DFT results

compound & space group & theory & remark & formation energy from the elements [eV per atom] \\
\hline
Ba4Y2ScAlSe10 & Cm, monoclinic & PET-OMat-S (machine-learned potential) & - & -1.82 \\
Cd2ZnTe3 & P-3m1, trigonal & SevenNet-0 (machine-learned potential) & - & -0.27 \\
BiScO3 (bismuth scandate) & I4/mcm, tetragonal & PBE & - & -2.23 \\
AgCd2AlTe4 & Amm2, orthorhombic & SCAN & doubtful: it includes the strain energy of another functional's geometry & -0.40 \\
Sr2SnHfO6 & P4/mmm, tetragonal & PW91 & - & -2.87 \\
Hf4In2CN & P-3m1, trigonal & PBE & doubtful: it includes the strain energy of another functional's geometry & -0.93 \\
Nb2RuIrO8 & Cmmm, orthorhombic & SevenNet-0 (machine-learned potential) & - & -1.75 \\
SbBP2 & P3m1, trigonal & PET-MAD-S 1.6 (machine-learned potential) & doubtful: it includes the strain energy of another functional's geometry & 0.24 \\
Fe3Co2Ni & P4/mmm & AM05 & - & 0.02 \\
ZnMnTe2 & C2/m, monoclinic & MACE-MPA-0 (machine-learned potential) & - & -0.18 \\
Mn3SnO & P-4m2, tetragonal & optB88-vdW & - & -0.38 \\
CuSbTe2 (copper antimony ditelluride) & R-3m, rhombohedral & PBEsol & - & -0.02 \\